[LAK] CdMn5Te6 in C2/m: density of electronic states g(E) within roughly 0.4 eV on either side of the Fermi level = 0.430 states/eV per atom, spin polarization near EF = 8.31 %, largest local spin magnetic moment μ_spin = 4.262 μB